- an O dangling bond (backed by one Si) with F in place of the O near the interface of SiO2 on Si(110), 5.8 Å into the amorphous SiO2 from interface 1: r2SCAN (remark: one site in one model; not checked against measurements) passivation reaction energy (negative if exothermic) exchanging atoms with F2 molecules and O2 molecules at a Fermi level at mid-gap of Si -2.75 eV